{"formula": "VCo3Ni3", "sg": "P63/m", "xc": "SevenNet-l3i5 (machine-learned potential)", "lowest optical phonon at the zone centre (negative if imaginary) [cm⁻¹]": 118.0}
{"formula": "TaPtCuZn", "sg": "F-43m", "xc": "PBEsol", "lowest optical phonon at the zone centre (negative if imaginary) [cm⁻¹]": 117.1}
{"formula": "Y2CuGa", "sg": "Fm-3m", "xc": "PBEsol", "lowest optical phonon at the zone centre (negative if imaginary) [cm⁻¹]": 71.74}
{"formula": "Ti4GeC2Bi", "sg": "P-6m2", "xc": "PBEsol", "lowest optical phonon at the zone centre (negative if imaginary) [cm⁻¹]": 61.90}